compound & system & functional & remark & result \\
\hline
amorphous InGaZnO4 & 12 O atoms (those within 4 Å of the defect) at an O vacancy holding one H (charge +1; as H on metal; the missing O was bonded to 1 In, 1 Ga and 1 Zn; nearest metals Ga at 2.0 Å, Zn at 2.0 Å, In at 2.5 Å, Zn at 3.2 Å and In at 3.4 Å) & r2SCAN & not checked against measurements; a learned potential made the glass; without the cell's charged background, about 0.2 eV higher per unit of positive charge & average defect-induced change in the initial-state O 1s binding energy of the same atoms 0.13 eV \\
a-InGaO (In:Ga = 1:1) & 10 O atoms (those within 4 Å of the defect) at an O vacancy (charge +2; the missing O was bonded to 1 In and 2 Ga; nearest metals Ga at 1.9 Å, In at 2.5 Å, Ga at 2.7 Å, In at 3.4 Å and Ga at 3.5 Å) & r2SCAN & not checked against measurements; a learned potential made the glass; includes a lasting rearrangement of the glass; without the cell's charged background, about 0.2 eV higher per unit of positive charge & average defect-induced change in the initial-state O 1s binding energy of the same atoms 0.04 eV \\
amorphous In-Ga-Zn oxide (In:Ga:Zn = 1:1:2) & 12 non-hydroxyl O atoms (those within 4 Å of the defect) at interstitial H (charge -1; as a hydroxyl; nearest metals In at 2.5 Å, In at 2.6 Å, Zn at 2.6 Å, Zn at 2.8 Å and In at 2.9 Å) & r2SCAN & not checked against measurements; a learned potential made the glass; metals trap two of the electrons, and in HSE06 such forms are almost never as stable as charge +1; without the cell's charged background, about 0.2 eV higher per unit of positive charge & average defect-induced change in the initial-state O 1s binding energy of the same atoms -0.14 eV \\
amorphous indium gallium zinc oxide with an atomic ratio of In:Ga:Zn = 1:3:2 & 13 non-hydroxyl O atoms (those within 4 Å of the defect) at interstitial H (charge -1; as a hydroxyl; nearest metals Ga at 2.4 Å, Zn at 2.6 Å, In at 3.0 Å, Ga at 3.1 Å and Zn at 3.3 Å) & r2SCAN & not checked against measurements; a learned potential made the glass; metals trap two of the electrons, and in HSE06 such forms are almost never as stable as charge +1; includes a lasting rearrangement of the glass; without the cell's charged background, about 0.2 eV higher per unit of positive charge & average defect-induced change in the initial-state O 1s binding energy of the same atoms 0.05 eV \\
a-InGaO (In:Ga = 2:1) & 13 non-hydroxyl O atoms (those within 4 Å of the defect) at interstitial H (charge -1; as a hydroxyl; nearest metals In at 2.4 Å, In at 2.6 Å, In at 2.7 Å, In at 2.8 Å and Ga at 3.1 Å) & r2SCAN & not checked against measurements; a learned potential made the glass; metals trap two of the electrons, and in HSE06 such forms are almost never as stable as charge +1; without the cell's charged background, about 0.2 eV higher per unit of positive charge & average defect-induced change in the initial-state O 1s binding energy of the same atoms 0.17 eV \\
amorphous indium gallium zinc oxide with an atomic ratio of In:Ga:Zn = 1:4:1 & 14 O atoms (those within 4 Å of the defect) at an O vacancy holding one H (charge +1; as H on metal; the missing O was bonded to 3 Ga; nearest metals Ga at 1.8 Å, Ga at 2.3 Å, Ga at 2.8 Å, Ga at 3.0 Å and Ga at 3.1 Å) & r2SCAN & not checked against measurements; a learned potential made the glass; without the cell's charged background, about 0.2 eV higher per unit of positive charge & average defect-induced change in the initial-state O 1s binding energy of the same atoms -0.03 eV \\
amorphous indium gallium zinc oxide with an atomic ratio of In:Ga:Zn = 2:1:1 & 12 O atoms (those within 4 Å of the defect) at interstitial H (charge -1; as H on metal; nearest metals Ga at 1.8 Å, In at 2.0 Å, Zn at 2.5 Å, In at 3.1 Å and Ga at 3.2 Å) & r2SCAN & not checked against measurements; a learned potential made the glass; usually not the lowest form at this charge; without the cell's charged background, about 0.2 eV higher per unit of positive charge & average defect-induced change in the initial-state O 1s binding energy of the same atoms -0.05 eV \\
a-InZnO (In:Zn = 1:3) & 13 O atoms (those within 4 Å of the defect) at an O vacancy holding one H (charge +1; as H on metal; the missing O was bonded to 1 In and 3 Zn; nearest metals Zn at 1.9 Å, In at 2.1 Å, Zn at 2.3 Å, Zn at 2.8 Å and Zn at 3.2 Å) & r2SCAN & not checked against measurements; a learned potential made the glass; without the cell's charged background, about 0.2 eV higher per unit of positive charge & average defect-induced change in the initial-state O 1s binding energy of the same atoms 0.08 eV \\
amorphous indium gallium zinc oxide with an atomic ratio of In:Ga:Zn = 1:2:1 & 12 O atoms (those within 4 Å of the defect) at an O vacancy (charge 0; the missing O was bonded to 1 In, 2 Ga and 1 Zn; nearest metals Ga at 1.6 Å, In at 1.6 Å, Zn at 1.9 Å, Ga at 3.2 Å and Ga at 3.2 Å) & r2SCAN & not checked against measurements; a learned potential made the glass; includes a lasting rearrangement of the glass & average defect-induced change in the initial-state O 1s binding energy of the same atoms -0.01 eV \\
amorphous indium gallium zinc oxide with an atomic ratio of In:Ga:Zn = 4:2:3 & 13 non-hydroxyl O atoms (those within 4 Å of the defect) at interstitial H (charge +1; as a hydroxyl; nearest metals Zn at 2.5 Å, Zn at 2.5 Å, In at 2.5 Å, Ga at 2.8 Å and Ga at 2.8 Å) & r2SCAN & not checked against measurements; a learned potential made the glass; without the cell's charged background, about 0.2 eV higher per unit of positive charge & average defect-induced change in the initial-state O 1s binding energy of the same atoms 0.14 eV \\
a-InZnO (In:Zn = 2:1) & 10 O atoms (those within 4 Å of the defect) at an O vacancy holding one H (charge -1; as H on metal; the missing O was bonded to 3 In and 1 Zn; nearest metals In at 1.8 Å, In at 2.0 Å, Zn at 2.1 Å, In at 3.2 Å and In at 3.4 Å) & r2SCAN & not checked against measurements; a learned potential made the glass; it may ionize in a larger cell; metals trap two of the electrons, and in HSE06 such forms are almost never as stable as charge +1; includes a lasting rearrangement of the glass; without the cell's charged background, about 0.2 eV higher per unit of positive charge & average defect-induced change in the initial-state O 1s binding energy of the same atoms 0.06 eV \\
Al$_{2}$SiO$_{5}$/GaN(0001) & model's 9 O atoms bonded to three Al in the amorphous Al2SiO5 in a stack & PBEsol on HSE06 geometries & atoms' shifts narrowly missed their lab check; one small model of the interface & average O 1s binding-energy shift in the initial-state approximation, referenced to the mean of the oxygen atoms inside the amorphous Al$_{2}$SiO$_{5}$ -0.14 eV; lowest initial-state O 1s BE shift with respect to the average line position inside the a-Al$_{2}$SiO$_{5}$ -0.81 eV; maximum O 1s binding-energy shift in the initial-state approximation, referenced to the mean in the amorphous Al$_{2}$SiO$_{5}$ interior 1.13 eV \\
amorphous indium gallium zinc oxide with an atomic ratio of In:Ga:Zn = 3:1:2 & 96 O atoms, quenched structure 4, no defects & r2SCAN & not checked against measurements; a learned potential made the glass & initial-state O 1s core-electron binding energy (CEBE) relative to the mean of all O atoms, averaged across the 5 with bonds to 1 In and 3 Zn 0.21 eV \\
amorphous indium gallium zinc oxide with an atomic ratio of In:Ga:Zn = 5:1:6 & 12 O atoms (those within 4 Å of the defect) at an O vacancy (charge +2; the missing O was bonded to 1 In and 3 Zn; nearest metals Zn at 1.8 Å, Zn at 2.4 Å, Zn at 2.5 Å, Zn at 2.9 Å and In at 3.2 Å) & r2SCAN & not checked against measurements; a learned potential made the glass; without the cell's charged background, about 0.2 eV higher per unit of positive charge & average defect-induced change in the initial-state O 1s binding energy of the same atoms -0.05 eV \\
Al2O3/SiO2 on Si(001) & model's 2 O atoms bonded to two Al and one Si in the amorphous SiO2 on the channel's upper face in a stack & PBEsol on HSE06 geometries & atoms' shifts narrowly missed their lab check; one small model of the interface & average oxygen 1s binding-energy shift without final-state effects, measured from the mean line position inside the amorphous SiO$_{2}$ on the channel's upper surface 1.01 eV; lowest initial-state O 1s binding energy relative to its average within the amorphous SiO$_{2}$ film on the top face of the channel 0.99 eV; max ΔBE_initial(O 1s) vs. the interior average of a-SiO$_{2}$ on the upper channel surface 1.04 eV \\
a-GaZnO (Ga:Zn = 1:2) & 10 O atoms (those within 4 Å of the defect) at interstitial H (charge -1; as H on metal; nearest metals Zn at 1.7 Å, Zn at 1.7 Å, Zn at 2.6 Å, Ga at 2.6 Å and Zn at 3.4 Å) & r2SCAN & not checked against measurements; a learned potential made the glass; usually not the lowest form at this charge; without the cell's charged background, about 0.2 eV higher per unit of positive charge & average defect-induced change in the initial-state O 1s binding energy of the same atoms -0.17 eV \\
amorphous In-Zn oxide (In:Zn = 1:2) & 19 non-hydroxyl O atoms (those within 4 Å of the defect) at an O vacancy holding two H (charge +2; as one H on metal and a hydroxyl; the missing O was bonded to 2 In and 2 Zn; nearest metals Zn at 1.9 Å, In at 2.0 Å, In at 2.3 Å, Zn at 3.0 Å and Zn at 3.5 Å) & r2SCAN & not checked against measurements; a learned potential made the glass; without the cell's charged background, about 0.2 eV higher per unit of positive charge & average defect-induced change in the initial-state O 1s binding energy of the same atoms 0.13 eV \\
amorphous In-Ga-Zn oxide (In:Ga:Zn = 3:1:1) & 17 non-hydroxyl O atoms (those within 4 Å of the defect) at an O vacancy holding two H (charge +2; as one H on metal and a hydroxyl; the missing O was bonded to 3 In and 1 Ga; nearest metals Ga at 1.7 Å, In at 2.3 Å, In at 2.6 Å, In at 2.9 Å and In at 3.3 Å) & r2SCAN & not checked against measurements; a learned potential made the glass; without the cell's charged background, about 0.2 eV higher per unit of positive charge & average defect-induced change in the initial-state O 1s binding energy of the same atoms 0.10 eV \\
amorphous indium gallium zinc oxide with an atomic ratio of In:Ga:Zn = 10:1:1 & 12 non-hydroxyl O atoms (those within 4 Å of the defect) at interstitial H (charge +1; as a hydroxyl; nearest metals In at 2.6 Å, In at 2.6 Å, Ga at 2.7 Å, In at 3.1 Å and Zn at 3.2 Å) & r2SCAN & not checked against measurements; a learned potential made the glass; without the cell's charged background, about 0.2 eV higher per unit of positive charge & average defect-induced change in the initial-state O 1s binding energy of the same atoms 0.07 eV \\
amorphous In-Zn oxide (In:Zn = 1:1) & 16 O atoms (those within 4 Å of the defect) at an O vacancy holding two H (charge 0; as two H on metals; the missing O was bonded to 2 In and 1 Zn; nearest metals Zn at 1.9 Å, In at 2.0 Å, In at 2.1 Å, In at 3.1 Å and In at 3.4 Å) & r2SCAN & not checked against measurements; a learned potential made the glass; includes a lasting rearrangement of the glass & average defect-induced change in the initial-state O 1s binding energy of the same atoms -0.01 eV \\
a-InGaO (In:Ga = 1:5) & 12 non-hydroxyl O atoms (those within 4 Å of the defect) at interstitial H (charge +1; as a hydroxyl; nearest metals Ga at 2.4 Å, Ga at 2.5 Å, In at 2.5 Å, Ga at 2.8 Å and Ga at 2.9 Å) & r2SCAN & not checked against measurements; a learned potential made the glass; without the cell's charged background, about 0.2 eV higher per unit of positive charge & average defect-induced change in the initial-state O 1s binding energy of the same atoms 0.22 eV \\
monoclinic HfO2(010) between Mo(110) electrodes & model's 7 O atoms bonded to two Hf and two Mo in the monoclinic HfO2(010) in a stack & PBEsol on r²SCAN geometries & atoms' shifts narrowly missed their lab check; one small model of the interface; the shift's zero is unsure by a few tenths of an eV & average initial-state O 1s BE shift vs. the mean BE in m-HfO$_{2}$(010) at 3–5.5 Å from the metal 0.47 eV; min. initial-state O 1s BE shift vs. the mean line in m-HfO$_{2}$(010) at 3–5.5 Å from the metal 0.32 eV; highest O 1s binding-energy shift in the initial-state approximation, referenced to the average 3–5.5 Å from the metal in monoclinic HfO$_{2}$(010) 0.58 eV \\
a-InGaO (In:Ga = 1:2) & 12 O atoms (those within 4 Å of the defect) at interstitial H (charge -1; as H on metal; nearest metals Ga at 1.5 Å, In at 3.0 Å, In at 3.0 Å, Ga at 3.1 Å and Ga at 3.2 Å) & r2SCAN & not checked against measurements; a learned potential made the glass; usually not the lowest form at this charge; without the cell's charged background, about 0.2 eV higher per unit of positive charge & average defect-induced change in the initial-state O 1s binding energy of the same atoms -0.03 eV \\
a-SiO$_{2}$/a-InGaZnO$_{4}$ stack & model's 3 O atoms bonded to two Ga, one In and one Zn in the amorphous InGaZnO4 in a stack & PBEsol on HSE06 geometries & atoms' shifts narrowly missed their lab check; one small model of the interface & average O 1s binding-energy shift in the initial-state approximation, referenced to the mean of the oxygen atoms inside the amorphous InGaZnO$_{4}$ -0.01 eV; lowest initial-state O 1s BE shift with respect to the average line position inside the a-InGaZnO$_{4}$ -0.19 eV; maximum O 1s binding-energy shift in the initial-state approximation, referenced to the mean in the amorphous InGaZnO$_{4}$ interior 0.32 eV \\